## Lu3CSb (Pm-3m, No. 221), (100) surface
r²SCAN results
remark: on the Lu2C side of (100), nearest to Lu
H2 dissociation barrier relative to the adsorbed molecule at the r2SCAN level: 0.32 eV
r2SCAN activation energy for H2 dissociation from the gas phase: 0.09 eV
dissociative chemisorption energy of H2 with fragments on neighbouring sites at the r²SCAN level: -1.48 eV
DFT-r2SCAN transition-state energy for bond cleavage in H2: 0.09 eV

## ThAl2Si2 (P4/mmm, No. 123), (102) surface
r²SCAN results
H2 dissociation barrier relative to the adsorbed molecule at the r2SCAN level: 0.80 eV
r2SCAN activation energy for H2 dissociation from the gas phase: 0.66 eV
dissociative chemisorption energy of H2 with fragments on neighbouring sites at the r²SCAN level: 0.06 eV
DFT-r2SCAN transition-state energy for bond cleavage in H2: 0.66 eV
non-dissociative H2 adsorption energy with the r2SCAN functional: -0.14 eV

## ZrNi2Si2 (I4/mmm, No. 139), (103) surface
r²SCAN results
remark: on (103), nearest to Ni
H2 dissociation barrier relative to the adsorbed molecule at the r2SCAN level: 0.33 eV
DFT-r2SCAN transition-state energy for bond cleavage in H2: -0.10 eV
dissociative chemisorption energy of H2 with fragments on neighbouring sites at the r²SCAN level: -0.36 eV

## La3Cu4Ge4 (Immm, No. 71), (121) surface
r²SCAN results
remark: on (121), nearest to Cu
H2 dissociation barrier relative to the adsorbed molecule at the r2SCAN level: 0.14 eV
DFT-r2SCAN transition-state energy for bond cleavage in H2: -0.01 eV